SrTiV2O8 (space group C2/m, no. 12) by HSE06 hybrid DFT → theoretical band gap 3.82 eV
ZnTaNbO6 (space group P2_12_12, no. 18) by HSE06 hybrid DFT → theoretical band gap 5.08 eV
AlAs3O9 (space group Cc, no. 9) by r2SCAN meta-GGA → electron mass (along b) 0.51 m_e, electron mass (along [10−1]) 0.54 m_e, electron mass (at 21° from the normal to the ab plane) 0.58 m_e
VW6Mo (space group P4/mmm, no. 123) by r2SCAN meta-GGA → colour CIELAB (L*) 79, colour CIELAB (a*) 1, colour CIELAB (b*) 2, colour CIELAB (C*) 3
C12H16O3 (space group P2_1, no. 4) by r²SCAN+rVV10 → nearest neighbours (H–O) 0.98 Å, nearest neighbours (C–H) 1.08 Å, nearest neighbours (C–O) 1.22 Å, nearest neighbours (C–C) 1.39 Å
HfPdAl (space group P-62c, no. 190) by r2SCAN meta-GGA → mean Bader basin volume (Hf) 14.4 Å³, mean Bader basin volume (Pd) 26.5 Å³, mean Bader basin volume (Al) 10.9 Å³
Sr5LaZn6 (space group Cmmm, no. 65) by r2SCAN meta-GGA → mean Bader charge (Sr) 1.23 e, mean Bader charge (La) 1.13 e, mean Bader charge (Zn) -1.22 e
Ag3Au2Ge (space group Imma) by r2SCAN meta-GGA → electrons per atom (filled shells, Ag 4d) 9.8, band centre from the Fermi level (filled shells, Ag 4d) -4.79 eV, electrons per atom (filled shells, Au 5d) 9.7, band centre from the Fermi level (filled shells, Au 5d) -4.74 eV, electrons per atom (filled shells, Ge 4s) 1.7, band centre from the Fermi level (filled shells, Ge 4s) -8.79 eV
PuBr2F (space group P6_3/mmc, no. 194) by r²SCAN+rVV10 → hole mass (in the ab plane) 14 m_e
UPtSn (space group P-62m, no. 189) by r2SCAN meta-GGA → mean Bader basin volume (U) 21.6 Å³, mean Bader basin volume (Pt) 24.8 Å³, mean Bader basin volume (Sn) 21.5 Å³
C8H24FeGe4N2S10 (space group I-4) by r²SCAN+rVV10 → electrons per atom (filled shells, Ge 4s) 1.2, band centre from the valence band top (filled shells, Ge 4s) -11.22 eV, electrons per atom (filled shells, Ge 4p) 1.5, band centre from the valence band top (filled shells, Ge 4p) -4.97 eV, electrons per atom (filled shells, C 2p) 3.0, band centre from the valence band top (filled shells, C 2p) -7.09 eV
Fe6GaSi (space group P4/mmm, no. 123) by r2SCAN meta-GGA → net magnetic moment 1.82 μB/atom